DFT results

Neutral V(Al) in Al2C3Hf5 (R-3m, #166) (30 atoms/cell) was studied in PBE, where its density of states within about 0.4 eV of the Fermi level equals 0.384 states/eV per atom.

Co3Fe2Mn3 (Pmmm, #47) was studied in PBE (remark: doubtful), where its density of states within about 0.4 eV of the Fermi level equals 1.323 states/eV per atom, its spin polarisation near the Fermi level equals 16.13 % and its largest spin moment on one atom equals 2.311 μB.

Within LDA, In3Na (Fm-3m, #225) (remark: doubtful) is found to have a density of states within about 0.4 eV of the Fermi level of 0.268 states/eV per atom.

Neutral V(Nb) in a sheet of NbSe2 (niobium diselenide) (36 atoms/cell) was studied in PBE, where its density of states within about 0.4 eV of the Fermi level equals 0.491 states/eV per atom.

Pt(Ni) (site 1 of 3) in Ni3PdSi4 (Pm, #6) (x_Pt = 8.33%) was studied in PBE, where its density of states within about 0.4 eV of the Fermi level equals 0.310 states/eV per atom.

Within PBEsol, neutral V(Cu) (4-fold site) in Cu2Sb2Sr (P4/nmm, #129) (30 atoms/cell) is found to have a density of states within about 0.4 eV of the Fermi level of 0.316 states/eV per atom.

Within PBE, As(Ge) in orthorhombic nickel germanide (Pnma, #62) (1 out of 16) is found to have a density of states within about 0.4 eV of the Fermi level of 0.365 states/eV per atom.

Within rev-vdW-DF2, Cr(Ge) in GeSe2 (germanium diselenide) (P-3m1, #164) (1 out of 9) (remark: doubtful) is found to have a density of states within about 0.4 eV of the Fermi level of 0.419 states/eV per atom and a spin polarisation near the Fermi level of -1.19 %.

Within r2SCAN+SOC, BiLaPb2 (P4/mmm, #123) (remark: doubtful) is found to have a density of states within about 0.4 eV of the Fermi level of 0.545 states/eV per atom.

Within PBE, neutral Ta(Nb) (site 2 of 2) in N2NbTa (Cm, #8) (24 atoms/cell) is found to have a density of states within about 0.4 eV of the Fermi level of 0.084 states/eV per atom.

Within PBEsol, Bi(Sn) (next to 4 Sn) in GeSiSn2 (P3m1, #156) (x_Bi = 6.25%) is found to have a density of states within about 0.4 eV of the Fermi level of 0.202 states/eV per atom.

Within r²SCAN, a sheet of Se6SnTiZr is found to have a density of states within about 0.4 eV of the Fermi level of 0.104 states/eV per atom.

Mn(Mo) in Cu2MoRh (P-6m2, #187) (x_Mn = 11.1%) was studied in LDA, where its density of states within about 0.4 eV of the Fermi level equals 0.862 states/eV per atom, its spin polarisation near the Fermi level equals 0.71 %, its net spin moment of the cell equals 2.211 μB and its largest spin moment on one atom equals 1.806 μB.

Neutral V(Hf) (next to 2 C and 4 N) in CHf4N3 (Cmmm, #65) (32 atoms/cell) was studied in PBEsol, where its density of states within about 0.4 eV of the Fermi level equals 0.208 states/eV per atom.

Within r²SCAN, Sc(Ti) in a sheet of TiSe2 (titanium diselenide) (x_Sc = 14.3%) is found to have a density of states within about 0.4 eV of the Fermi level of 0.182 states/eV per atom.

Ba2Bi2Mn2O (P63/mmc, #194) was studied in rev-vdW-DF2 (remark: not the ground state), where its density of states within about 0.4 eV of the Fermi level equals 0.474 states/eV per atom, its spin polarisation near the Fermi level equals -28.97 % and its largest spin moment on one atom equals 4.035 μB.

Within PBEsol, neutral Ba(i) in Al9BaFe2 (P6/mmm, #191) (24 atoms/cell) is found to have a density of states within about 0.4 eV of the Fermi level of 0.413 states/eV per atom.

B(C) in CSi3 (C2/m, #12) (x_B = 12.5%) was studied in r²SCAN, where its density of states within about 0.4 eV of the Fermi level equals 0.075 states/eV per atom.

AuGeSc (P63mc, #186) was studied in PBE (remark: doubtful), where its density of states within about 0.4 eV of the Fermi level equals 0.233 states/eV per atom.

Within r²SCAN, B substituting for O (4-fold site) in KNb4O5F (P4/mmm) (1 in 15) is found to have a density of states within about 0.4 eV of the Fermi level of 0.294 states/eV per atom.

Neutral Li(Al) in AlLiSi (P4/nmm, #129) (24 atoms/cell) was studied in r²SCAN, where its density of states within about 0.4 eV of the Fermi level equals 0.188 states/eV per atom.

Within LAK, neutral V(Ge) (next to 1 Pb and 3 Si) in Ge2PbSi (P3m1, #156) (32 atoms/cell) is found to have a density of states within about 0.4 eV of the Fermi level of 0.259 states/eV per atom.

Laves phase Bi2Cs was studied in rev-vdW-DF2 (remark: doubtful), where its density of states within about 0.4 eV of the Fermi level equals 0.354 states/eV per atom.

Al substituting for Co in CoCu (R-3m) (6.25% Al) was studied in PBE, where its density of states within about 0.4 eV of the Fermi level equals 0.910 states/eV per atom, its spin polarisation near the Fermi level equals -58.85 %, its net spin moment of the cell equals 22.05 μB and its largest spin moment on one atom equals 1.536 μB.